| formula | symmetry | functional | result |
|---|---|---|---|
| Mg9Ca2Sr | R-3m | DFT (r2SCAN) | ħω_p (intraband, unscreened) 4.60 eV; smallest principal value of unscreened ħω_p 4.50 eV; lowest plasmon frequency 9.96 eV; −Re(ε)/Im(ε) at a wavelength of 633 nm 1.3; solar absorptance of an opaque sample 22 %; T_vis of a 10 nm film 35 % |
| Ga2NiMgBa | P4/mmm | DFT (r2SCAN) | ħω_p (intraband, unscreened) 2.87 eV; smallest principal value of unscreened ħω_p 2.64 eV; lowest plasmon frequency 11.44 eV; solar absorptance of an opaque sample 46 %; T_vis of a 10 nm film 18 %; width of the photon-energy range with hyperbolic dispersion 0.00 eV |
| Mg6BaGe2 | P4/mmm | DFT (r2SCAN) | ħω_p (intraband, unscreened) 4.52 eV; smallest principal value of unscreened ħω_p 4.24 eV; lowest plasmon frequency 11.77 eV; −Re(ε)/Im(ε) at a wavelength of 633 nm 0.34; solar absorptance of an opaque sample 36 %; T_vis of a 10 nm film 17 % |
| Al4PtIrCa2 | Amm2 | DFT (r2SCAN) | ħω_p (intraband, unscreened) 4.44 eV; smallest principal value of unscreened ħω_p 3.05 eV; lowest plasmon frequency 14.62 eV; −Re(ε)/Im(ε) at a wavelength of 633 nm 0.92; solar absorptance of an opaque sample 40 %; T_vis of a 10 nm film 45 % |
| CdNi2Pr2 | P4/mbm | DFT (r2SCAN) | ħω_p (intraband, unscreened) 3.45 eV; smallest principal value of unscreened ħω_p 3.28 eV; lowest plasmon frequency 9.34 eV; −Re(ε)/Im(ε) at a wavelength of 633 nm 0.21; solar absorptance of an opaque sample 36 %; T_vis of a 10 nm film 22 % |
| ZrIrCu2 | I4/mmm | DFT (r2SCAN) | ħω_p (intraband, unscreened) 4.81 eV; smallest principal value of unscreened ħω_p 3.91 eV; lowest plasmon frequency 15.32 eV; solar absorptance of an opaque sample 48 %; T_vis of a 10 nm film 15 %; width of the photon-energy range with hyperbolic dispersion 0.00 eV |
| Ga12TiY3 | P4/mmm | DFT (r2SCAN) | ħω_p (intraband, unscreened) 5.32 eV; smallest principal value of unscreened ħω_p 4.85 eV; lowest plasmon frequency 14.46 eV; −Re(ε)/Im(ε) at a wavelength of 633 nm 0.29; solar absorptance of an opaque sample 30 %; T_vis of a 10 nm film 14 % |
| Ba2Au6GeSb | C2/m | DFT (r2SCAN) | ħω_p (intraband, unscreened) 4.31 eV; smallest principal value of unscreened ħω_p 3.02 eV; lowest plasmon frequency 9.48 eV; −Re(ε)/Im(ε) at a wavelength of 633 nm 0.55; solar absorptance of an opaque sample 37 %; T_vis of a 10 nm film 36 % |